Crystal & Symmetry & System & Functional & Result \\
\hline
4H-silicon carbide & P6_3mc & native Si interstitial (Si(i)), 4H polytype, charge +2, C3v symmetry, atom: the defect's Si, with 3 C and 6 Si as neighbours & HSE06 at r²SCAN's lattice & ωE (stiffest axis, all other atoms clamped) 536 cm⁻¹ \\
Si (silicon) & - & complex formed by an Ag substitutional and interstitial H (Ag(Si)–H(i)), charge -1, Cs symmetry, atom: the defect's H, with 1 Si and 1 Ag as neighbours & DFT-r2SCAN & ωE (stiffest axis, all other atoms clamped) 1742 cm⁻¹; second-highest vibrational wavenumber from the single-atom partial Hessian (all other atoms frozen) 1191 cm⁻¹; ν̃_E (softest axis, all other atoms fixed) 315 cm⁻¹ \\
α-quartz silicon dioxide & P3_221 & complex formed by a Hf substitutional on Si and a native O interstitial (Hf(Si)–O(i)), charge -1, C1 symmetry, atom: the defect's O, with 1 Si, 1 Hf and 1 O as neighbours & DFT-r2SCAN & ωE (stiffest axis, all other atoms clamped) 563 cm⁻¹; second-highest vibrational wavenumber from the single-atom partial Hessian (all other atoms frozen) 519 cm⁻¹; ν̃_E (softest axis, all other atoms fixed) 301 cm⁻¹ \\
monoclinic HfO2 & P21/c & Si on Hf's site next to interstitial N, charge +1, C1 symmetry, atom: the defect's Si, with 3 O and 1 N as neighbours & DFT-r2SCAN & ωE (stiffest axis, all other atoms clamped) 700 cm⁻¹; second-highest vibrational wavenumber from the single-atom partial Hessian (all other atoms frozen) 600 cm⁻¹; ν̃_E (softest axis, all other atoms fixed) 571 cm⁻¹ \\
beta-silicon nitride & - & complex formed by a P substitutional on Si and interstitial O (P(Si)–O(i)), charge -1, Cs symmetry, atom: the defect's P, with 1 O and 3 N as neighbours & DFT-r2SCAN & ωE (stiffest axis, all other atoms clamped) 742 cm⁻¹; second-highest vibrational wavenumber from the single-atom partial Hessian (all other atoms frozen) 643 cm⁻¹; ν̃_E (softest axis, all other atoms fixed) 596 cm⁻¹ \\